tetragonal Cu1 In1 Mn2 Se4 (space group No. 121), neutral oxygen interstitial (O$_{i}$), 32-atom cell, from the pure elements / LDA (remark: doubtful: it includes the strain energy of another functional's geometry) / formation energy: -0.19 eV
rhombohedral Al4 Pt3 Rh1 (space group No. 146), neutral rhodium vacancy (V$_{Rh}$), 32-atom cell, from the pure elements / SevenNet-0 (machine-learned potential) / formation energy: 1.62 eV
MgRuO4 (space group Pnc2), neutral Ru-on-Mg antisite, 24-atom cell, from the pure elements / PET-OMat-S (machine-learned potential) / formation energy: 2.10 eV
SnGe3Si12 (space group Cm), neutral Si vacancy (site 3 of 12), 48-atom cell, from the pure elements / r2SCAN (remark: doubtful) / formation energy: 3.59 eV